RPBE gives Sn at the Σ = 9 (221)[1-10] symmetric tilt grain boundary in fcc Rh (GB solute coverage = 1.15 atoms nm⁻²) (remark: the same calculation in r2SCAN missed its lab check) an impurity segregation energy at its preferred segregation site, relative to its preferred site in bulk rhodium (negative if bound) of -0.25 eV.

RPBE predicts that B diffusion along the coincidence interface of Rh(111) with bcc Ta(110) (6:5 surface unit cells, twist angle 19.5°, in-plane strain in Ta of -0.4% and -2.4%) (remark: the same calculation in r2SCAN missed its lab check; an idealized interface) has a ΔE for moving the solute from its most stable bulk Rh site to the segregation site (negative = downhill) of -0.25 eV.

DFT (r2SCAN) predicts that In migration along the Ti-terminated Rh(111)/TiN(111) coincidence interface (near-coincidence 16:13 cell, rotated through 13.9°, TiN layer under -0.4% and -0.4% in-plane strain) (remark: this method missed its lab check; an idealized interface; metastable, as the host can rebuild around the defect) has a ΔE for moving the solute from its most stable bulk Rh site to the segregation site (negative = downhill) of -0.26 eV.